Simulation summary

r2SCAN+U gives CuO3Sc (P6_3/mmc) a ΔEf of -2.18 eV atom⁻¹. r2SCAN meta-GGA gives Ba2O7V2(010) surface (C2/m) a surface energy per unit area of 0.48 J m⁻².